Simulation summary

BaAg2SiSe4 (space group I-42m), +1% biaxial strain in the (001) plane
functional: HISS
theoretical smallest direct gap: 2.256 eV
energy relative to the unstrained cell: 1.272 meV/atom
mean in-plane stress, positive in tension: 0.773 GPa